First-principles data

* Na2BaPtO4 (space group I-4m2): HSE06 cell volume per atom 15.3 A^3/atom
* ZnCdO2 (space group P4/mmm): HSE06 cell volume per atom 11.6 A^3/atom
* trigonal ordered GaP0.875As0.125 (space group P3m1): PBEsol cell volume per atom 20.4 A^3/atom
* tetragonal YZr2N3 (space group I4/mmm), (001) in-plane biaxial strain of +1%: r2SCAN cell volume per atom 13.0 A^3/atom
* trigonal ordered ZnS0.5Se0.5 (space group P3m1), (0001) in-plane biaxial strain of +1%: OFR2 cell volume per atom 21.1 A^3/atom
* monoclinic Mg2CdSe3 (space group Cc): PBEsol cell volume per atom 26.8 A^3/atom
* rhombohedral ordered Mg0.8Zn0.2Se (space group R-3m): PBEsol cell volume per atom 19.9 A^3/atom
* hexagonal BaRh3B2 (space group P6/mmm), (0001) in-plane biaxial strain of +1%: PBEsol cell volume per atom 13.9 A^3/atom